MEAM (force field) run on Nb(110) surface (Im-3m), thickness t = 11.7 Å finished: surface energy = 2.27 J/m^2; vs experiment: Nb (Im-3m): mean surface energy = 2.1 J/m² (high temperature, near melting point)